Simulation summary

Task: estimate the r²SCAN result for Au₃Pd₂Ba(202̄1) surface (P6/mmm).
Answer: γ_surf 1.02 J m-2

Q: What does r2SCAN+rVV10 give for Ga₃K (I4̄m2)?
A: The D_calc is 4.40 g/cc, the ΔE vs. competing phases is -10 meV/atom and the cohesive energy is 2.73 eV per atom.

Q: What does r²SCAN give for Pd₂ScLaGe₂(101̄2) surface (P3̄m1)?
A: The electron work function is 3.87 eV.

Q: What does r2SCAN+D4 give for Bi₂SbSe₃ (P3̄m1)?
A: The cell volume per atom is 29.9 Å³ per atom.

Q: What does r²SCAN give for D03 W₃Ta(211) surface?
A: The electron work function is 4.18 eV.

Q: What does r²SCAN give for Zr5Ge4 (Pnma)?
A: The cell volume per atom is 19.4 Å³ per atom.

Task: estimate the r2SCAN+rVV10, with faces that a learned potential relaxed and DFT didn't result for PtRb₂As₂ (Cmcm).
Answer: E_f (5 nm NP, from slabs relaxed by MLIP, not DFT) -0.500 eV per atom

Task: estimate the r2SCAN+rVV10 result for C₂O₂N₂Br₂ (P2₁/c).
Answer: cell volume per atom 17.0 Å³ per atom

Q: What does the study of a defect (r2SCAN, against HSE06's band edges, with one trapped carrier's self-interaction removed) give for Alᵢ in Ga₅Y₃O₁₂ (Ia3̄d)?
A: The defect formation enthalpy at mid-gap E_F under the growth conditions most favourable to the defect is 1.90 eV and the interstitial formation energy at mid-gap (elemental reference) is -1.20 eV.

Q: What does r²SCAN give for Al₅CoMn(010) surface (Cmcm) (slab: large)?
A: The E_ads(Cl) from r2SCAN is -2.25 eV.

Q: What does a hydrogen-like model (on r2SCAN's band mass) give for Ti_Al in AlZn₂O₂N (Cmc2₁) (remark: a hydrogen-like estimate)?
A: The donor transition level below the conduction band minimum is 0.05 eV and the deepest defect level measured from the nearest band edge is 0.05 eV.

Task: estimate the r²SCAN result for Fe2P-type Pt₂Ge.
Answer: calculated band gap 0.00 eV

Task: estimate the r²SCAN result for CuLi₂Ge₂(011̄2) surface (R3̄m).
Answer: γ_surf 0.28 J m-2

Task: estimate the HSE result for stannite-type CdCu₂SiTe₄.
Answer: calculated direct band gap 1.33 eV

Q: What does G₀W₀@r2SCAN give for SnGe₄O₉ (C2)?
A: The calculated minimum direct gap minus fundamental gap from G0W0, excluding exciton binding is 0.11 eV.

Task: estimate the r²SCAN result for Al₃NiTi₂ (P4/mmm).
Answer: bulk modulus K 135 GPa